DFT results

At the r2SCAN+rVV10 level, the reaction O-H* + SiMe3(NMe2) → O-SiMe3* + HNMe2 (first ligand exchange) on α-quartz SiO2(0001) with 9.7 geminal silanols per nm² (1.44 nm² surface cell) shows a zero-point energy correction to the activation energy from the adsorbed state of 0.07 eV, a ZPE(TS) − ZPE(separated reactants) of 0.03 eV, a change in the pre-reaction adsorption energy on including ZPE of -0.03 eV and a zero-point correction to ΔE_rxn, from the separated reactants to the separated products of 0.04 eV.

According to r2SCAN+rVV10, the etch step (*Si)SiF3 + HF(g) + NH3(g) → *SiH + NH3(g) + SiF4(g) (HF breaking the last Si-Si back bond, with NH3 as the proton's relay; once the site has reacted with 2 HF) on Si(111), with one H on each top Si atom (1.15 nm² cell) has a zero-point correction to the activation barrier from the adsorbed state of 0.08 eV, a ΔZPE of the transition state relative to the separated reactants of 0.24 eV, a zero-point correction to the co-adsorption energy of both molecules before reaction of 0.15 eV and a change in zero-point energy from the separated reactants to the separated products of 0.02 eV.

At the r2SCAN+rVV10 level, the reaction SiH3CH3(g) → SiH2CH3* + H* (dissociative adsorption) at two neighbouring top atoms (bare C and bare C) on 4H-SiC(000-1), otherwise H-terminated (0.98 nm² surface cell) (remark: its electronic state is in doubt) shows a zero-point energy correction to the activation energy from the adsorbed state of -0.06 eV and a ZPE(TS) − ZPE(separated reactants) of -0.04 eV.

According to r2SCAN+rVV10, the reaction C6H11O* + H* → C6H12O at a full inhibitor layer of 3-hexyne (bound by hexyne + H* → C6H11*; 2.8 per nm²) on Cu2O(100) with 5.6×10¹⁴ cm⁻² bridging OH (copper native oxide model) (1.43 nm² supercell) has a ZPE correction to the barrier of -0.07 eV.

According to r2SCAN+rVV10, the reaction SbH3(g) → SbH2* + H* (dissociative adsorption) at the two atoms of one dimer (bare Ge and bare Ge) on clean Si(001) 2×1 (2.36 nm² surface cell) has a zero-point energy correction to the activation energy from the adsorbed state of -0.07 eV, a ZPE(TS) − ZPE(separated reactants) of -0.02 eV, a change in the pre-reaction adsorption energy on including ZPE of 0.06 eV and a ZPE correction to the reaction energy, separated reactants → product of 0.07 eV.

According to r2SCAN+rVV10, the reaction H* + H* → H2(g) (recombinative desorption; both atoms leave one Ge atom) with both atoms from the first of two neighbouring top atoms that aren't dimerised (GeH-H and GeH-H) on hydrogen-passivated germanium (001) 2×1 surface at +1.5% strain parallel to the surface (2.64 nm² surface cell) has a zero-point energy correction to the activation energy of -0.11 eV and a ZPE contribution to the reaction energy, taken to the separated products of -0.13 eV.

At the r2SCAN+rVV10 level, the reaction SiHCl3(g) → SiHCl2* + Cl* (dissociative adsorption) at the two atoms of one dimer (bare Si and bare Si) on otherwise hydrogen-terminated silicon (001)-(2×1) with one gallium atom just below the adsorption site (2.36 nm² surface cell) shows a zero-point energy correction to the activation energy from the adsorbed state of -0.03 eV, a ZPE(TS) − ZPE(separated reactants) of -0.02 eV, a change in the pre-reaction adsorption energy on including ZPE of 0.01 eV and a ZPE correction to the reaction energy, separated reactants → product of 0.01 eV.

According to r2SCAN+rVV10, the reaction GaCl3(g) → GaCl2* + Cl* (dissociative adsorption; GaCl2 goes to the Ga atom and Cl to the As atom) at a threefold atom at the trench's edge and the dimer atom that it bears (bare Ga and bare As) on clean GaAs(001)-β2(2×4) (2.55 nm² cell) has a zero-point energy correction to the activation energy from the adsorbed state of -0.03 eV, a ZPE(TS) − ZPE(separated reactants) of -0.01 eV and a change in the pre-reaction adsorption energy on including ZPE of 0.02 eV.